Task: estimate the r2SCAN+rVV10 result for copper indium diselenide (110) [I-42d] covered by silver indium sulfide (110) [I-42d], fit 2.
Answer: work of separation 1.12 J/m², shortest distance across 2.27 Å and interface dipole 0.213 eV

Q: What does r2SCAN+rVV10 give for two-layer SnP2S6 (remark: this method failed a lab check: work of separation)?
A: The work of separation is 0.242 J/m².

Q: What does r2SCAN+rVV10 give for R-3 MgTiO3(0001) on F-43m GaSb(111)A?
A: The work of separation is 0.871 J/m², the shortest distance across is 2.07 Å and the interface dipole is -2.06 eV.

Task: estimate the r2SCAN+rVV10 result for titanium trisulfide (001) [P21/m] covered by tin dioxide (101) [P42/mnm], fit 3.
Answer: work of separation 0.402 J/m², shortest distance across 2.85 Å and interface dipole 1.01 eV

Task: estimate the r2SCAN+rVV10 result for nickel(111)/calcium fluoride (110) (remark: this method failed a lab check: a work of adhesion's change between two substrates).
Answer: work of separation 0.570 J/m², work of adhesion (at most twice the metal's surface energy) 0.565 J/m² and contact angle 140 degrees

Task: estimate the r2SCAN+rVV10 result for Pnma BaI2(100) on I41/a SrMoO4(001).
Answer: work of separation 0.420 J/m², shortest distance across 2.84 Å and interface dipole 1.08 eV

Q: What does r2SCAN+rVV10 give for neodymium orthoborate (101) [Pnma] covered by nickel(100) [Fm-3m] (remark: this method failed a lab check: work of separation)?
A: The work of separation is 1.36 J/m².

Q: What does r2SCAN+rVV10 give for Te3SeO8(001) [P-1] covered by hafnium diselenide (0001) [P-3m1]?
A: The work of separation is 0.223 J/m², the shortest distance across is 3.18 Å and the interface dipole is 0.0942 eV.